Computed values

Q: What does RPBE give for the (10$\bar{1}$) surface plane of monoclinic Zr$_{2}$TaC$_{2}$ (C2/c, monoclinic)?
A: The DFT-RPBE CO adsorption energy is -3.27 eV.

Q: What does PBEsol give for orthorhombic Ti$_{3}$VC$_{4}$ (Cmmm, orthorhombic) (remark: 100% if the elements aren't told apart)?
A: The percentage area of the main crystallographic form in the equilibrium habit is 68 %.

Task: estimate the derived from HSE06, and from the study of doping limits (r2SCAN+rVV10, against HSE06's band edges) result for Mg2SeS (R-3m).
Answer: width of the Fermi-level window between the doping limits 3.22 eV

Q: What does r2SCAN give for the (2-1-12) surface of Ti4VGe3 (P-31m)?
A: The vacuum work function is 4.05 eV.

Task: estimate the r2SCAN result for rhombohedral YRh$_{36}$Sn$_{23}$ (R3, rhombohedral).
Answer: E$_{f}$ -0.35 eV atom⁻¹

Task: estimate the RPBE result for the (100) surface plane of tetragonal LaNi$_{4}$Zn$_{8}$ (I4/mmm, tetragonal).
Answer: RPBE-calculated hydrogen adsorption energy ΔE_H* -0.26 eV, RPBE-calculated sulfur adsorption energy ΔE_S* -2.27 eV and hydrogen adsorption energy minus sulfur adsorption energy calculated with the RPBE functional 2.00 eV

Q: What does r2SCAN give for the (10$\bar{1}$1) surface plane of hexagonal HfTi$_{2}$ (P6/mmm, hexagonal)?
A: The γ$_{surf}$ is 2.00 J m-2.

Q: What does r2SCAN+rVV10 give for RbAlI3 (P21/c)?
A: The shear modulus of elasticity is 4 GPa and the Young's modulus (Y) is 11 GPa.

Task: estimate the r2SCAN result for Na3SmBr6 (R3) (remark: 4f moments left out).
Answer: net magnetic moment μ 0.00 μB/atom

Task: estimate the r2SCAN result for the (101) surface plane of orthorhombic Pd$_{2}$B (Pnnm, orthorhombic).
Answer: vacuum work function 5.10 eV

Q: What does r2SCAN give for triclinic Y$_{16}$Bi$_{15}$CoO$_{48}$ (P1, triclinic)?
A: The E$_{f}$ is -2.52 eV atom⁻¹.

Task: estimate the r2SCAN+rVV10 result for rhombohedral CoSnF$_{6}$ (R$\bar{3}$, rhombohedral).
Answer: E$_{f}$ -2.58 eV atom⁻¹